Simulation summary

At the DFT (PBEsol) level, Nb at the Ti position in a sheet of CdTiCl6 (sublattice concentration 1/4) shows a substitution energy E_sub of 1.55 eV.

At the LAK level, Pb at the Li position (site 1 of 2) in Li2TaNbO6 [No. 146] (sublattice concentration 1/8) (remark: doubtful: it includes the strain energy of another functional's geometry) shows a substitution energy E_sub of 4.75 eV.

According to PET-OMat-S (machine-learned potential), Zn at the Ga position in GaP [No. 156] (+0.75% biaxial strain in the (0001) plane, 1/18 doping) has a substitution energy E_sub of 0.51 eV.

According to SevenNet-0 (machine-learned potential), Cu at the Hf position in monoclinic HfO2 [No. 14] (sublattice concentration 1/8) has a substitution energy E_sub of 11.69 eV.

According to DFT (PBEsol), Sn at the Sc position (next to 1 Sb, 1 Sc and 7 Te) in Sc2Sb2SeTe5 [No. 8] (sublattice concentration 1/6) has a substitution energy E_sub of 2.67 eV.

At the r2SCAN+rVV10 level, Ni at the Zn position (site 2 of 6) in MgZn3O4 [No. 6] (sublattice concentration 1/12) (remark: doubtful: it includes the strain energy of another functional's geometry) shows a substitution energy E_sub of 1.74 eV.

According to DFT (PBE), Al at the Zn position (site 1 of 3) in Cd3Zn3S5Te [No. 156] (sublattice concentration 1/9) (remark: doubtful) has a substitution energy E_sub of 0.40 eV.

At the DFT (PBE) level, Sr at the La position in LaYScAlO6 [No. 146] (sublattice concentration 1/4) shows a substitution energy E_sub of 3.62 eV.

According to DFT (PBE), Ti at the In position in chalcopyrite CuInSe2 (sublattice concentration 1/8) (remark: doubtful: it includes the strain energy of another functional's geometry) has a substitution energy E_sub of -0.52 eV.

According to DFT-LDA, As at the Se position in 1T-TiSe2 [No. 164] (sublattice concentration 1/18) (remark: doubtful: it includes the strain energy of another functional's geometry) has a substitution energy E_sub of 1.42 eV.

At the PBE+D3(BJ) level, Se at the As position in RhAsI [No. 156] (sublattice concentration 1/9) shows a substitution energy E_sub of -0.51 eV.

At the DFT (r2SCAN) level, In substituting for Ge (4-fold site) in gamma-Ge3N4 [Fd-3m] (1 in 12) (remark: doubtful: it includes the strain energy of another functional's geometry) shows a substitution energy E_sub of 2.09 eV.

At the DFT (PBEsol) level, Sb at the Ge position (site 1 of 2) in SnGe2SiO8 [No. 44] (sublattice concentration 1/6) shows a substitution energy E_sub of 2.27 eV.

According to DFT (PBEsol), Sn at the As position (site 2 of 5) in In4Ga2PAs5 [No. 156] (sublattice concentration 1/15) has a substitution energy E_sub of 1.30 eV.

According to DFT (PBE), S substituting for P in YAlPAs [Pmm2] (1 in 8) (remark: doubtful: it includes the strain energy of another functional's geometry) has a substitution energy E_sub of -0.80 eV.

At the DFT (PBE) level, Sb at the Hg position (site 2 of 3) in HgS [No. 186] (sublattice concentration 1/18) shows a substitution energy E_sub of 0.88 eV.

According to DFT (PBE), Ge substituting for N in InN [F-43m] (1 in 16) has a substitution energy E_sub of 2.47 eV.

According to rVV10, B at the C position (site 4 of 6) in SnSi5C6 [No. 8] (sublattice concentration 1/12) (remark: doubtful: it includes the strain energy of another functional's geometry) has a substitution energy E_sub of 1.60 eV.

According to SevenNet-l3i5 (machine-learned potential), Ge at the C position (next to 6 Ta) in Ta2TiC3 [No. 12] (biaxially strained by -0.75% in the (11-20) plane ({110} in cubic notation), substituted fraction 1/12) has a substitution energy E_sub of 3.63 eV.

At the DFT (PBE) level, Sn at the Ga position in GaAl7 [No. 65] (sublattice concentration 1/4) (remark: doubtful: it includes the strain energy of another functional's geometry) shows a substitution energy E_sub of 0.60 eV.

According to DFT (PBEsol), In at the W position in WMoTe4 [No. 187] (sublattice concentration 1/4) (remark: doubtful: it includes the strain energy of another functional's geometry) has a substitution energy E_sub of 2.22 eV.

According to PET-OMat-S (machine-learned potential), Sb at the Te position (site 3 of 4) in WMoSe2Te2 [No. 156] (sublattice concentration 1/12) (remark: doubtful: it includes the strain energy of another functional's geometry) has a substitution energy E_sub of 0.85 eV.

At the DFT (PBEsol) level, Pd at the Cu position (16-fold site) in AuBe5-type LuCu5 (sublattice concentration 1/20) (remark: doubtful: it includes the strain energy of another functional's geometry) shows a substitution energy E_sub of -1.11 eV.

According to AM05, In at the Cd position in ZnCdGe2P4 [No. 82] (sublattice concentration 1/4) (remark: doubtful: it includes the strain energy of another functional's geometry) has a substitution energy E_sub of 0.64 eV.